DFT results

Within DFT-HSE06, Zr on Hf's site in monoclinic HfO2 (space group P21/c) (neutral) is found to have a d(Zr–O) for the 5th nearest O atom of 2.17 Å, a spring constant along the line from zirconium to the 5th closest oxygen atom of 3.4 eV/Å², a d(Zr–O) for the 6th nearest O atom of 2.24 Å, a spring constant along the line from zirconium to the 6th closest oxygen atom of 1.4 eV/Å², a d(Zr–O) for the 7th nearest O atom of 2.25 Å and a spring constant along the line from zirconium to the 7th closest oxygen atom of 0.0 eV/Å².